Calculated properties

HfSiTe, sheet, ε_biax = +2% in plane; DFT-PBEsol; vacuum work function: 4.73 eV
MnSiS₃, sheet; DFT-PBE (remark: doubtful); vacuum work function: 4.53 eV